{"compound": "surface reaction CH3CH2I_ads → C2H5_ads + I_ads on Mo(110) with 2.9 × 10¹⁴ cm⁻² of preadsorbed (CH3)3CN", "system": "1.75 nm² cell", "method": "r²SCAN+rVV10//rev-vdW-DF2", "remark": "the same calculation in rev-vdW-DF2 missed its lab check on clean surfaces' barriers", "E_a from the adsorbed reactant [eV]": 0.29, "E_TS − E(separately adsorbed products) [eV]": 2.61}
{"compound": "the reaction HCHO* → HCO* + H* on Ru(0001) precovered with 1.9 (Cp) per nm²", "system": "1.59 nm² cell", "method": "rev-vdW-DF2", "remark": "this method missed its lab check on clean surfaces' barriers; a reactant or product has no intact minimum", "E_a from the adsorbed reactant [eV]": 0.16}